Computed values

SrPd2In [P63/mmc], -0.5% uniaxial strain along [11-20]
functional: r2SCAN meta-GGA
unit-cell parameter a: 4.623 angstrom
lattice parameter c: 10.29 angstrom
ρ: 7.273 g cm⁻³
average nearest-neighbour interatomic distance: 2.812 angstrom
minimum first-shell coordination distance d_min of Sr: 3.107 angstrom
largest Sr–ligand distance in the first coordination shell: 3.712 angstrom

ScMnPb [P63/mmc]
functional: MACE-MPA-0 (machine-learned potential)
remark: without LO-TO splitting
highest phonon wavenumber at q = 0 (without LO–TO splitting): 196 cm⁻¹

trigonal Al3NbTi2 [P-3m1]
functional: DFT (PBEsol)
room-temperature resistivity: 43 μΩ-cm

tetragonal GaNi8 [I4/mmm]
functional: PBEsol+DMFT
largest lasting magnetic moment of any d shell in the paramagnetic regime: 0.250 μ_B
largest instantaneous d-shell moment m_inst: 1.030 μ_B
mass enhancement factor: 2.012